DFT results

Calculations on a 2D sheet of SiS2 (two layers, parallel, S over a deeper S) with HSE12s yield a theoretical band gap of 2.26 eV.

With r2SCAN, we obtain for hexagonal YRu3Ni2 [P6/mmm] a theoretical band gap of 0.00 eV.